DFT results

TaSTe (space group P-6m2) / PBE+D3(BJ) / density of states at the Fermi level: 1.415 states/eV per atom
TaIrAl2 (space group I-4m2) / PBE / density of states at the Fermi level: 0.560 states/eV per atom / mean Fermi velocity: 3.469 10⁵ m/s
hexagonal Li-Ag compound LiAg3 (space group P6_3/mmc), (0001)-plane biaxial strain: +3% / PBEsol / density of states at the Fermi level: 0.304 states/eV per atom / energy relative to the unstrained cell: 10.38 meV/atom / mean in-plane stress, positive in tension: 3.529 GPa
orthorhombic tungsten molybdenum nitride WMoN2 (space group Pmm2), (010)-plane biaxial strain: +1.5% / PBE / density of states at the Fermi level: 0.558 states/eV per atom / mean Fermi velocity: 5.049 10⁵ m/s / energy relative to the unstrained cell: 8.646 meV/atom / mean in-plane stress, positive in tension: 8.997 GPa
orthorhombic Nb-Al-Ni compound Nb2AlNi (space group Pmm2), under an applied pressure of 8 GPa / PBEsol / density of states at the Fermi level: 0.934 states/eV per atom / mean Fermi velocity: 2.701 10⁵ m/s
tetragonal ZrNbCN (space group P4/mmm), under an applied pressure of 12 GPa / PBE / density of states at the Fermi level: 0.330 states/eV per atom / mean Fermi velocity: 8.282 10⁵ m/s
PbRuO3 (space group Pm-3m) / RPBE / density of states at the Fermi level: 0.437 states/eV per atom / spin polarisation near the Fermi level: -13.31 % / largest spin moment on one atom: 1.288 μB
cubic Cu-W compound CuW3 (space group Fm-3m) / RPBE / density of states at the Fermi level: 1.175 states/eV per atom
Ti2CN (space group P4/mmm), -1% uniaxial strain along [100] / PBE / density of states at the Fermi level: 0.316 states/eV per atom / mean Fermi velocity: 5.973 10⁵ m/s / energy relative to the unstrained cell: 1.418 meV/atom / uniaxial stress, positive in tension: -4.786 GPa
rhombohedral yttrium vanadium oxide YV3O6 (space group R3) / RPBE / density of states at the Fermi level: 0.619 states/eV per atom / spin polarisation near the Fermi level: 100 % / largest spin moment on one atom: 1.856 μB
hexagonal vanadium ruthenium silicide VRuSi (space group P-62m) / PBE / density of states at the Fermi level: 0.982 states/eV per atom / spin polarisation near the Fermi level: 11.40 % / largest spin moment on one atom: 0.703 μB
hexagonal MoSiC2 (space group P6_3mc), under an applied pressure of 6 GPa / PBE / density of states at the Fermi level: 0.327 states/eV per atom
L11 NiCu (space group R-3m), at 2 GPa / LDA / density of states at the Fermi level: 0.762 states/eV per atom / mean Fermi velocity: 3.950 10⁵ m/s
L12 Cu3Au (space group Pm-3m) / PBEsol (remark: doubtful) / density of states at the Fermi level: 0.300 states/eV per atom / mean Fermi velocity: 8.687 10⁵ m/s
tetragonal AuCs2SbBr6 (space group P4/mmm) / r2SCAN (remark: doubtful) / density of states at the Fermi level: 0.164 states/eV per atom
cubic vanadium carbide VC (space group Fm-3m), cell parameters taken from TaC / PBE / density of states at the Fermi level: 0.804 states/eV per atom / mean Fermi velocity: 3.571 10⁵ m/s / largest spin moment on one atom: 0.001 μB
orthorhombic titanium vanadium silicide TiVSi2 (space group Cmmm) / LDA (VWN) / density of states at the Fermi level: 0.650 states/eV per atom / mean Fermi velocity: 3.283 10⁵ m/s
cubic lanthanum nitride LaN (space group Fm-3m), cell parameters taken from PrN / PBE / density of states at the Fermi level: 0.272 states/eV per atom / mean Fermi velocity: 3.700 10⁵ m/s / shear modulus (Hill average): 75.71 GPa / Young's modulus (Hill average): 200.9 GPa / elastic constant C11: 335.5 GPa / elastic constant C12: 122.3 GPa
tetragonal Ru-Ni-Al compound RuNiAl2 (space group P4/mmm), uniaxially strained by +3.6% along [001], zero transverse strain / PBEsol / density of states at the Fermi level: 0.362 states/eV per atom / mean Fermi velocity: 5.270 10⁵ m/s / energy relative to the unstrained cell: 15.46 meV/atom / uniaxial stress, positive in tension: 10.44 GPa
trigonal MoNbSe3S (space group P3m1), (0001)-plane biaxial strain: +3% / PBE+D3(BJ) / density of states at the Fermi level: 0.529 states/eV per atom / energy relative to the unstrained cell: 23.27 meV/atom / mean in-plane stress, positive in tension: 5.942 GPa
infinite-layer CoCaO2 (space group P4/mmm), uniaxially strained by +1.6% along [100], zero transverse strain / BLYP+U / density of states at the Fermi level: 0.294 states/eV per atom / mean Fermi velocity: 3.932 10⁵ m/s / spin polarisation near the Fermi level: -65.20 % / largest spin moment on one atom: 2.475 μB
Ba2CuTe3 (space group P-6) / r2SCAN / density of states at the Fermi level: 1.361 states/eV per atom
tetragonal tantalum niobium selenide TaNbSe8 (space group P422) / PBEsol / density of states at the Fermi level: 0.253 states/eV per atom / shear modulus (Hill average): 37.46 GPa / Young's modulus (Hill average): 91.72 GPa / elastic constant C11: 123.8 GPa / elastic constant C12: 28.14 GPa / elastic constant C13: 14.64 GPa
4H-Cu, +1% uniaxial deformation along [11-20] / PBE / density of states at the Fermi level: 0.299 states/eV per atom / mean Fermi velocity: 9.908 10⁵ m/s
orthorhombic Hf-Ti-Au-Al compound Hf3Ti3AuAl2 (space group Amm2) / LDA / density of states at the Fermi level: 0.916 states/eV per atom
hexagonal manganese telluride MnTe (space group P6_3/mmc), under an applied pressure of 16 GPa / PBE (remark: doubtful: a missing or small moment may come from starting with too little spin, or none) / density of states at the Fermi level: 0.818 states/eV per atom / mean Fermi velocity: 3.566 10⁵ m/s
orthorhombic hafnium molybdenum nitride HfMoN (space group Pmn2_1), cell parameters taken from HfTiN / PBE / density of states at the Fermi level: 0.544 states/eV per atom
LiLa3In4 (space group I4mm) / MS2 / density of states at the Fermi level: 0.837 states/eV per atom
WC-type NbN, cell parameters taken from WN / optB88-vdW / density of states at the Fermi level: 0.098 states/eV per atom
cubic tin carbide Sn3C5 (space group P-43m) / LDA / density of states at the Fermi level: 0.061 states/eV per atom
hexagonal WAsI (space group P-6m2), under an applied pressure of 2 GPa / LDA / density of states at the Fermi level: 0.741 states/eV per atom
cubic lanthanum boride LaB6 (space group Pm-3m) / PBEsol+SOC / density of states at the Fermi level: 0.129 states/eV per atom